When the phosphorus-phosphorus pair (P_{Si}–P_{Ge}) in zinc blende GeSi (alloy with ordered site occupancies, energetically preferred defect structure taken separately for each charge) is calculated with DD-r2SCAN (remark: not checked against measurements), the relaxation volume of the defect with charge +1, electron chemical potential at the VBM is -2.7 Å³, the relaxation volume of the defect with charge +1, electron chemical potential at the CBM is -5.4 Å³, the gradient of formation energy against tensile biaxial strain, (001) plane, charge +1, p-type limit (EF at VBM) is 19 meV/%, the strain derivative of the defect formation energy for uniaxial stress along [110] (tensile strain positive), charge state +1, EF at the VBM, minimum over defect orientations is -29 meV/% and the max. dE_f/dε over orientations (uniaxial stress ∥ [110], tensile ε > 0, q = +1, EF = E_VBM) is 47 meV/%.

When Cr on Ge's site in diamond-cubic Ge (Fd-3m) (in its lowest form at each charge) is calculated with r²SCAN, the relaxation volume of the defect with charge -2, electron chemical potential at the VBM is 7.3 Å³, the relaxation volume of the defect with charge -2, electron chemical potential at the CBM is -7.6 Å³, the min. slope of formation energy vs. (001) biaxial tensile strain across orientational variants of the defect, q = -2, EF = VBM is -108 meV/%, the largest (most positive) strain derivative of the formation energy among defect orientations, (001) biaxial tension, charge state -2, Fermi level at the valence band maximum is -10 meV/%, the strain derivative of the defect formation energy for uniaxial stress along [110] (tensile strain positive), charge state -2, EF at the VBM, minimum over defect orientations is -53 meV/% and the max. dE_f/dε over orientations (uniaxial stress ∥ [110], tensile ε > 0, q = -2, EF = E_VBM) is -5 meV/%.

We ran GGA-PBEsol on cobalt on a lattice site in fcc Ag (remark: this method missed its lab check) and found that its defect relaxation volume is -5.4 Å³, its rate of change of formation energy with (111) in-plane biaxial tensile strain is 45 meV/% and its dE_f/dε (uniaxial stress ∥ [100], tensile ε > 0) is 6 meV/%.

We ran r²SCAN on the bound vacancy–iodine pair in Rh (Fm-3m, no. 225) (nearest neighbors of I: 12 Rh) (remark: rough, from a coarse k-mesh) and found that its defect relaxation volume is 7.8 Å³.